Computed values

MoSi2 (I4/mmm), interstitial O, under 1 bar of O2, if no compound forms by r²SCAN (remark: not checked against measurements) -> log10 of the equilibrium concentration of dissolved O in atoms per host atom at 100 °C -21.0, log10 of the equilibrium concentration of dissolved O in atoms per host atom at 400 °C -13.8, log10 of the equilibrium concentration of dissolved O in atoms per host atom at 800 °C -10.3
ordered Mg₀.₇₅Cd₀.₂₅Te (P4̄3m), Mo_{Mg} center, ordered alloy by r²SCAN+rVV10 with HSE06 band edges (remark: a further charge may be stable) -> upper limit of the stable charge-state range 2 e, minimum stable charge state -1 e
amorphous mixed oxide of indium, gallium and zinc in the atomic proportions 2:1:1, In atom (with a share of the trapped electrons; neighbours O at 2.17, 2.21, 2.25 and 2.44 Å; nearest metal Ga at 3.18 Å; 4.09 Å from the defect) at interstitial H (charge -1; as a hydroxyl; nearest metals Ga at 2.2 Å, Zn at 2.3 Å, In at 2.4 Å, In at 3.0 Å and In at 3.0 Å) by HSE06 ΔSCF on r²SCAN geometries (remark: not checked against measurements; a learned potential made the glass; it may ionize in a larger cell; metals trap two of the electrons, and in HSE06 such forms are almost never as stable as charge +1; without the cell's charged background, about 0.2 eV higher per unit of positive charge) -> In 3d core-level shift (CLS) from the mean In binding energy in the pristine film -1.11 eV
N diffusion toward the bulk at the Ru(101̄1) surface, N coverage 4.5 nm⁻² (3 per cell), least strongly bound atom, lowest-energy subsurface site at depth ≤ 2.15 Å → lowest-energy site at depth 2.15–4.3 Å, others stay on the surface by r²SCAN+rVV10 on rescaled rev-vdW-DF2 geometries (remark: not checked against measurements; not the effective barrier, as the route passes a lower minimum that would trap the atom) -> saddle-point energy relative to the initial site, ZPE not included 1.94 eV
α-cristobalite SiO₂(101) at 4.9 OCH₃/nm², etch step (*O)3Si(OCH3) + HF(g) + HF(g) → (*O)3SiF + CH3OH(g) + HF(g) (HF replacing OCH3, with a second HF as the proton's relay), computational cell spanning 1.63 nm² in the surface plane by r²SCAN+rVV10 (remark: not checked against measurements) -> co-adsorption energy of the two reactant molecules (negative if bound) -1.06 eV, reaction energy from separated reactants to separated products -0.29 eV, E(adsorbed products) − E(separated reactants) -1.45 eV, energy required to desorb both gaseous products 1.16 eV
wurtzite-type Al₀.₆₇Sc₀.₃₃N(0001) capacitor with Ti-terminated TiN(111) electrodes at zero bias, 8 cation planes thick, ordered alloy with zigzag chains of the rarer cation, rock-salt TiN strained to fit the film, abrupt single-domain model, polarized from bottom to top, with one added H atom in the layer of cation plane 4 from the bottom, one per 55 Å², neutral cell, planes counted from the interface that the polarization points away from by r²SCAN+rVV10 (remark: not checked against measurements; the electrode is strained by up to 5.6%) -> PDOS of cation plane 1 at the Fermi level 0.050 per eV per cation, PDOS of cation plane 2 at the Fermi level 0.012 per eV per cation, PDOS of cation plane 3 at the Fermi level 0.0024 per eV per cation, PDOS of cation plane 4 at the Fermi level 0.00050 per eV per cation, PDOS of cation plane 5 at the Fermi level 0.00021 per eV per cation, PDOS of cation plane 6 at the Fermi level 0.00086 per eV per cation
monoclinic hafnium oxide, Al_{Hf}-Nb_{Hf} complex, charge +1, spin 1/2, about C1 symmetry, nucleus: Hf with 7 O at 2.03 to 2.32 Å, 2.32 Å from the atom with the most spin by HSE06 (remark: a lower, rearranged state exists) -> N↑ − N↓ in the atom's Voronoi cell -0.009 electrons, l = 1 component of the spin population in the atom's PAW sphere -0.001 electrons, integrated d spin density inside the atomic PAW sphere -0.008 electrons
wurtzite AlN (P63mc), Si on Al's site next to Zr on Al's site, charge +1, spin 1/2, about C1 symmetry, nucleus: Si with 4 N at 1.73 to 1.79 Å, part of the defect, 3.25 Å from the atom with the most spin by DD-PBE0 on HSE06 geometries -> N↑ − N↓ in the atom's Voronoi cell 0.013 electrons